bare α-Al2O3(0001), N atom (in C6H16NSi; bonded to 2 C and Si, and to Al of the surface) of reacted SiH3(NiPr2) (split into C6H16NSi (on Al and O) and H (on Al)), coverage 0.73 per nm² | r²SCAN ΔSCF on r²SCAN+rVV10 geometries (remark: its lab check passed, but had no case like this; other products may be lower) | EB(N 1s) (adsorbate-free surface E_vac = 0, calibrated to one experimental line): 404.56 eV
H_fcc/Ru(0001) at θ_H = 1, N atom (in C6H18N3Sn; bonded to 2 C and Sn, and to Ru of the surface) of reacted Sn(NMe2)4 (split into C6H18N3Sn (on Ru) and C2H7N (with H from the slab, with no bond to the surface)), 0.99 nm⁻² coverage | r²SCAN ΔSCF on r²SCAN+rVV10 geometries (remark: its lab check passed, but had no case like this; other products may be lower) | N 1s core-level binding energy relative to EF (calibrated against one experimental peak): 397.51 eV
amorphous HfO2 with 6.7 OH groups/nm², N atom (bonded to H and 2 C; donating an H bond to O) of intact adsorbed imidazole, 0.84 nm⁻² coverage | r²SCAN ΔSCF on r²SCAN+rVV10 geometries (remark: its lab check passed, but had no case like this; one small patch, and a learned potential made the glass) | EB(N 1s) (adsorbate-free surface E_vac = 0, calibrated to one experimental line): 405.85 eV
dried non-crystalline SiO2 with strained, surface-exposed Si and free OH at an areal density of 1.4 nm⁻², N atom (bonded to C and N) of intact adsorbed 1,2,4-triazole, 0.69 nm⁻² coverage | r²SCAN ΔSCF on r²SCAN+rVV10 geometries (remark: its lab check passed, but had no case like this; one small patch, and a learned potential made the glass; the surface is metastable, as it has a lower form; less sure, as electrons probably drifted into a level that the hole pulls down) | EB(N 1s) (adsorbate-free surface E_vac = 0, calibrated to one experimental line): 407.27 eV
β-Si3N4(0001) termination carrying 6.0 OH + 6.0 NH per nm², surface N atom (bonded to 3 Si; 1.2 Å below the surface's top heavy atom; one of 3 alike) | r²SCAN ΔSCF on r²SCAN+rVV10 geometries (remark: its lab check passed, but had no case like this; the surface is metastable, as it has a lower form) | N 1s photoelectron peak position on a vacuum-referenced binding-energy scale calibrated with one experimental line: 402.98 eV | N 1s CLS relative to the substrate component: 0.15 eV | initial-state N 1s chemical shift referenced to the substrate signal: -0.22 eV | relaxation contribution to the N 1s chemical shift with respect to the substrate peak: 0.37 eV
InGaZnO4 (amorphous, bare surface), N atom (bonded to 3 H, and to Zn of the surface; donating an H bond to O) of intact adsorbed NH3, 0.86 nm⁻² coverage | HSE06 ΔSCF on r²SCAN+rVV10 geometries (remark: its lab check passed, but had no case like this; one small patch, and a learned potential made the glass) | EB(N 1s) (adsorbate-free surface E_vac = 0, calibrated to one experimental line): 406.75 eV
gaseous 1,2,4-triazole, N atom (bonded to C and N), isolated molecular species | r²SCAN ΔSCF on r²SCAN+rVV10 geometries | N 1s photoelectron peak position on a vacuum-referenced binding-energy scale calibrated with one experimental line: 405.79 eV | N 1s BE shift from N with 3 bonded H neighbors in NH3 vapor: 0.27 eV | ΔBE_initial(N 1s) vs. N bonded to 3 H in NH3(g): 1.48 eV | final-state term of ΔBE(N 1s) vs. gas-phase NH3 (reference N bonded to 3 H): -1.21 eV
clean (100)-oriented TiN surface, surface N atom (bonded to 5 Ti, and to Si of the adsorbate; 0.2 Å above the adsorbate-free surface's top heavy atom) beside intact adsorbed SiHCl3, 0.86 nm⁻² coverage | RPBE ΔSCF on r²SCAN+rVV10 geometries (remark: its lab check passed, but had no case like this; at best metastable, as a reacted form is lower) | N 1s core-level binding energy relative to EF (calibrated against one experimental peak): 397.60 eV | N 1s CLS relative to the substrate component: 0.38 eV
Mo(110), with half a layer of O in threefold hollows (2×1), N atom (in N2; bonded to N, and to Mo of the surface) of reacted N2O (split into N2 (on Mo) and O (on Mo)), coverage 0.89 per nm² | RPBE ΔSCF on r²SCAN+rVV10 geometries (remark: other products may be lower) | N 1s core-level binding energy relative to EF (calibrated against one experimental peak): 400.05 eV
bare Rh(111), N atom (bonded to 2 C and Zr, and to Rh of the surface; one of 3 alike) of intact adsorbed Zr(NMe2)4, coverage 1.01 per nm² | RPBE ΔSCF on r²SCAN+rVV10 geometries (remark: its lab check passed, but had no case like this) | N 1s core-level binding energy relative to EF (calibrated against one experimental peak): 398.50 eV
bare NiAl(110), N atom (bonded to 3 H, and to Al of the surface) of intact adsorbed NH3, coverage 1.08 per nm² | r²SCAN ΔSCF on r²SCAN+rVV10 geometries (remark: its lab check passed, but had no case like this) | N 1s core-level binding energy relative to EF (calibrated against one experimental peak): 400.62 eV
clean (10-10)-oriented AlN surface, surface N atom (bonded to 2 Al, and to Mo of the adsorbate; 0.1 Å above the adsorbate-free surface's top heavy atom) beside the adsorbed product of the step MoO2Cl2 → MoO2Cl* + Cl*, 1.08 nm⁻² coverage | HSE06 ΔSCF on r²SCAN+rVV10 geometries (remark: its lab check passed, but had no case like this; the product may have lower forms) | EB(N 1s) (adsorbate-free surface E_vac = 0, calibrated to one experimental line): 401.79 eV | N 1s CLS relative to the substrate component: 0.67 eV
pristine C54 TiSi2(001), N atom (in C8H24N4Ta; bonded to 2 C and Ta, and to Ti of the surface; one of 2 alike) of reacted Ta(NMe2)5 (split into C8H24N4Ta (on Si and Ti) and C2H6N (on Ti)), 0.64 nm⁻² coverage | r²SCAN ΔSCF on r²SCAN+rVV10 geometries (remark: its lab check passed, but had no case like this; the thin slab distorts; the surface is metastable, as it has a lower form; other products may be lower) | N 1s core-level binding energy relative to EF (calibrated against one experimental peak): 398.26 eV
Si(100)-(2×1), with one H on each dimer atom, N atom (in C2H6N; bonded to 2 C, and to Si of the surface) of reacted Sn(NMe2)4 (split into C6H18N3Sn (on Si) and C2H6N (on Si)), coverage 0.85 per nm² | PBEsol ΔSCF on r²SCAN+rVV10 geometries (remark: its lab check passed, but had no case like this; other products may be lower) | EB(N 1s) (adsorbate-free surface E_vac = 0, calibrated to one experimental line): 402.90 eV
bare cubic TaN(100), distorted, surface N atom (bonded to H and 4 Ta; 0.3 Å above the adsorbate-free surface's top heavy atom) beside reacted HCOOH (split into CHO2 (on Ta) and H (on N)), coverage 0.65 per nm² | r²SCAN ΔSCF on r²SCAN+rVV10 geometries (remark: its lab check passed, but had no case like this; the thin slab distorts; the surface is metastable, as it has a lower form; the slab is probably too thin, so it may be 0.4 eV off; other products may be lower) | N 1s core-level binding energy relative to EF (calibrated against one experimental peak): 398.55 eV | N 1s CLS relative to the substrate component: 0.13 eV | initial-state N 1s chemical shift referenced to the substrate signal: -0.35 eV | relaxation contribution to the N 1s chemical shift with respect to the substrate peak: 0.48 eV
clean (111) surface of copper, N atom (bonded to 2 H and N, and to Cu of the surface) of intact adsorbed MeNHNH2, 1.14 nm⁻² coverage | RPBE ΔSCF on r²SCAN+rVV10 geometries (remark: its lab check passed, but had no case like this) | N 1s core-level binding energy relative to EF (calibrated against one experimental peak): 400.85 eV
clean (110) surface of tungsten, N atom (in C5H16NSi2; bonded to H and 2 Si, and to W of the surface) of reacted SiMe3(NHSiMe3) (split into C5H16NSi2 (on W) and CH3 (on W)), 0.88 nm⁻² coverage | RPBE ΔSCF on r²SCAN+rVV10 geometries (remark: its lab check passed, but had no case like this; other products may be lower) | N 1s core-level binding energy relative to EF (calibrated against one experimental peak): 398.28 eV
clean (10-10)-oriented GaN surface | HSE06 ΔSCF on r²SCAN+rVV10 geometries (remark: its lab check passed, but had no case like this) | interior N 1s BE (depth ≈ 5 Å, vs. E_vac, one-point calibration to experiment): 401.79 eV
gaseous tetrakis(dimethylamido)zirconium (Zr(NMe2)4), N atom (bonded to 2 C and Zr; one of 4 alike), isolated molecule | PBEsol ΔSCF on r²SCAN+rVV10 geometries (remark: its lab check passed, but lacked some of these elements) | N 1s photoelectron peak position on a vacuum-referenced binding-energy scale calibrated with one experimental line: 403.01 eV | N 1s BE shift from N with 3 bonded H neighbors in NH3 vapor: -2.51 eV